At the r2SCAN+rVV10 level, the ligand transfer F* + SiCl3(CH3) → Cl* + SiFCl2(CH3), which hands Cl to a top Hf atom (originally bonded to 5 F and 1 O) on am-HfO₂ with 6.7 F per nm² of surface (surface area of 1.19 nm² per cell) (remark: one patch of a glass that a learned potential made; the surface is metastable, as it has a lower form) shows a bond distance of the new Cl–Hf bond in the final state of 2.35 angstrom.

At the HISS level, a calcium-on-gallium substitution paired with a phosphorus-on-nitrogen substitution in GaN (M_tot = 1 μ_B at q = +2, M_tot = 0 μ_B at q = +1, metastable state at q = +2) (remark: it has rearranged away from the named sites; one charge is never the lowest (negative U); such barriers missed their lab check, and real ones can be far lower) shows a hole capture barrier Eb (classical, CCD, initial charge state q = +1) of 0.06 eV and an activation barrier for capture of a hole at charge +1, Marcus model of 0.06 eV.

According to HSE06+D3(BJ), an O vacancy near the interface of amorphous Al₂O₃ on one-layer MoS₂ (at a depth of 5.3 Å in amorphous Al₂O₃ from interface 2, 3-fold coordinated by Al) (remark: one site in one model; one charge is only metastable; a nearby site is lower; a lower state of another sort isn't counted; not converged with the cell's size; a lower structure may be missing; this method missed its lab check; includes rebonding) has a vertical +1 → +2 transition level above the valence band maximum of monolayer MoS₂ of 0.55 eV, an E_rel (q: +1 → +2, after the vertical transition) of 2.87 eV and a ΔQ (+2/+1) of 6.3 amu^½ Å.

At the RPBE//rev-vdW-DF2 level, MoOF₄* dissociation to MoOF₃* + F* on CH₃/Mo(110) with 7.1 CH₃ species/nm² (in-plane cell area 1.12 nm²) (remark: the barrier may be too high, as the path starts above the reactants' lowest state; the layer rearranges into a higher form than its reference, and a lower one may exist) shows a change in apparent activation energy relative to the clean surface, both measured from the gas phase of 2.68 eV.